Ca2Rh3Zn [R-3m, rhombohedral], Li_{Zn} center, 1 of 4 replaced by DFT (LDA) (remark: doubtful: it includes the strain energy of another functional's geometry) -> substitution energy 0.89 eV
TiGeO4 [C2/m, monoclinic], (100)-oriented surface, d_slab = 14.0 Å by DFT-PBEsol -> ionization potential 6.21 eV
ZrTiTa2Sn2Te12 [P1] by MVS -> calculated band gap 0.00 eV
Ag2RhBr6 [P-31m, trigonal], 2D sheet, 1 monolayer by rVV10 -> work function 6.37 eV
NiTi [P21/m], (100) surface, 8.4 Å film by DFT (LDA) -> density of states within about 0.2 eV of the Fermi level 1.033 states/eV per atom
FePt2Ni, (100) thin film, ~9 Å thick, outermost Fe replaced by Co by DFT-r2SCAN -> density of states within about 0.2 eV of the Fermi level 0.803 states/eV per atom, spin polarisation near the Fermi level -52.15 %, largest spin moment on one atom 3.400 μB
Cu2Cr3SbS8 [R-3m], Fe substituting for Cu, 1 in 4 by DFT (LDA) (remark: doubtful: it includes the strain energy of another functional's geometry) -> substitution energy 0.80 eV
Y4Bi3 [I-43d, cubic], Cd_{Bi} center, 1 of 12 replaced by HSE03 -> density of states within about 0.4 eV of the Fermi level 0.850 states/eV per atom
SrRhCoSi2 [I-4m2], neutral Co vacancy, 25-atom cell by DFT-HSE06 -> density of states within about 0.4 eV of the Fermi level 0.267 states/eV per atom
Ag2SiSe3 [P21/c, monoclinic] by DFT-PBEsol -> transverse speed of sound in a polycrystal 1.585 km/s, elastic Debye temperature 185.4 K
Sr3LaTaAl3O12 [Amm2, orthorhombic], Sn_{Al} center (site 2 of 2), 1 of 6 replaced by r2SCAN+SOC -> substitution energy 2.29 eV
CaBi2O4 [Fdd2, orthorhombic] by SOGGA -> calculated smallest direct gap 1.427 eV